DFT results

Ga₄SrBaTe₈ [C222] by HSE06 hybrid DFT (remark: doubtful: it includes the strain energy of another functional's geometry) => formation energy referenced to the Cccm phases of SrGa₂Te₄ and BaGa₂Te₄ 0.808 meV per atom